Calculated properties

hybrid DFT (HSE06) run on Ir-Co-Pt-Ni compound Ir4CoPtNi2 in P-4m2, m/n superlattice, m = 1, n = 1 finished: calculated band gap = 0.0 eV